r²SCAN gives TaHf3N4 (space group Pmm2, No. 25) (uniaxial strain ε = +1.5% along [100]) a resistivity at 300 K of 25.2 μΩ cm.
MACE-MPA-0 (machine-learned potential) predicts that Sr2BaAs2 (space group P-3m1, No. 164) has a volume of 36.2 Å³ per atom.
GGA-PBEsol predicts that CsMgRbF4 (space group I4mm, No. 107) (at the lattice parameters of RbMgTlF4) has a lowest optical phonon at the zone centre (negative if imaginary) of 75.09 cm⁻¹, a mean electronic relative permittivity of 2.384, a long-wavelength refractive index (mean over directions) of 1.544 and a birefringence (extraordinary less ordinary index) of -0.009.
LDA gives YHSe2 (space group P21/m, No. 11) a mean electron effective mass of 0.76 electron masses.
vdW-DF3-opt1 gives NiCu2Y6Mg3 (space group Cmmm, No. 65) a density of states within about 0.4 eV of the Fermi level of 0.850 states/eV per atom and an energy of mixing from MgY2Cu and MgY2Ni in the P4/mmm structure of -4.572 meV/atom.
HSE06 predicts that Mg4Zn3O7 (space group I4/mmm) (-4.5% biaxial strain in the (001) plane) has a theoretical smallest direct gap of 4.679 eV.
HSE12s gives RhIrW2 (space group I4/mmm, No. 139) a density of states within about 0.2 eV of the Fermi level of 0.342 states/eV per atom and a mean Fermi velocity of 9.080 10⁵ m/s.
r2SCAN+D3(BJ) gives VSSe (space group P63mc) (remark: without LO-TO splitting) a highest zone-center phonon frequency of 382 cm⁻¹.
HSE06 predicts that TaSi3C4 (space group P3m1) has a theoretical band gap of 0.00 eV.
r²SCAN gives BaAu2SiO3Se (space group P1) a density of 7.188 g/cm³, a mean distance to the nearest neighbour of 1.966 Å, a lattice constant a of 5.447 Å, a lattice constant b of 5.702 Å, a lattice constant c of 5.707 Å and a mean distance from the O site to its 2 nearest neighbours of 1.866 Å.
optB88-vdW predicts that Nb3TaSe2 (space group P4mm, No. 99) (remark: doubtful: it includes the strain energy of another functional's geometry) has an energy of mixing from Ta2Se and Nb2Se in the P4/nmm structure of -20.59 meV/atom.
TASK predicts that LiNO3 (space group R32, No. 155) has a theoretical band gap of 3.95 eV.
r²SCAN predicts that Ru3W (space group P4/mmm, No. 123) has a volume of 14.2 Å³ per atom.
HSE06 gives Zr2N (space group I41/amd, No. 141) (remark: doubtful: it includes the strain energy of another functional's geometry) an energy relative to the P42/mnm structure of 0.98 meV/atom.
r2SCAN+SOC gives Ga2InPSb2 (space group P3m1, No. 156) a density of states within about 0.2 eV of the Fermi level of 0.067 states/eV per atom.
HSE06 gives ZnCdCa2O4 (space group I-42m, No. 121) a volume of 15.6 Å³ per atom.
GGA-PBEsol gives Ta2TiNb3 (space group R-3m) (on the lattice of Ta2Nb3V) (remark: without LO-TO splitting) a highest zone-center phonon frequency of 385 cm⁻¹.
HSE06 predicts that KLi3AgNBr2 (space group R3m) has a hole mass (harmonic mean over directions) of 0.176 m_e.
AM05 gives In2BP3 (space group I-4m2) (remark: doubtful: the gap is so narrow that the bands may be inverted) a mean electron effective mass of 0.28 electron masses.
LDA gives MnNaSe2 (space group I-4m2, No. 119) a density of states within about 0.2 eV of the Fermi level of 0.661 states/eV per atom, a mean Fermi velocity of 2.746 10⁵ m/s, a spin polarisation near the Fermi level of 4.08 % and a largest spin moment on one atom of 3.195 μB.
LDA predicts that Pd2TiHf3 (space group P4mm, No. 99) (under biaxial strain of -0.8% in the (001) plane) has a volume of 17.4 Å³ per atom.
As measured, Y2O3 (cubic, Ia-3) at ambient pressure has a static permittivity of 15. r²SCAN predicts that Y2O3 (space group Pbcn) (at 10 GPa) has a static dielectric constant of 16.8.
r²SCAN gives CeZrPd2Sb2 (space group C2/m) (+1.5% uniaxial strain along [11-20]) a net magnetic moment of 0.00 μB per atom.
GGA-PBEsol predicts that Sn2Pb2Se2STe (space group Cm, No. 8) ((001) biaxial strain, ε∥ = +3%, ε⊥ = 0) has an energy relative to the unstrained cell of 15.79 meV/atom and a mean in-plane stress, positive in tension of 2.600 GPa.
HSE06 gives CuIn (space group Pmma, No. 51) a volume of 17.6 Å³ per atom.
r²SCAN predicts that GeSi3 (space group Pmmn, No. 59) (under biaxial strain of +1.5% in the (001) plane) has a longest distance from Ge to its first shell of neighbours of 2.421 Å and a strain normal to the (001) plane of -1.093 %.
WC gives Zr2N2O (space group I4/mmm) (remark: doubtful) a hole mass (harmonic mean over directions) of 0.724 m_e.
HISS predicts that AlInZn3S6 (space group R3m, No. 160) has a theoretical band gap of 0.89 eV.
PET-OMat-S (machine-learned potential) predicts that Mo4CaBaO8 (space group Amm2, No. 38) (uniaxial [001] strain of +3.6%, laterally clamped) (remark: doubtful: it relaxed to a cell whose proportions differ from the given one's by over 8%) has an energy relative to the unstrained cell of 11.06 meV/atom and a uniaxial stress, positive in tension of 7.121 GPa.
HSE06 gives Ni2PdCoN (space group P4/mmm, No. 123) a theoretical band gap of 0.00 eV.
HSE06 gives ScRhTe (space group F-43m) (+2.25% biaxial strain in the (001) plane, other dimensions held) a mean distance to the nearest neighbour of 2.749 Å, a shortest distance from Rh to its first shell of neighbours of 2.749 Å and a longest distance from Rh to its first shell of neighbours of 2.749 Å.
WC predicts that AuGePSe (space group R3m, No. 160) (remark: doubtful: it includes the strain energy of another functional's geometry) has a formation energy of 0.01 eV per atom.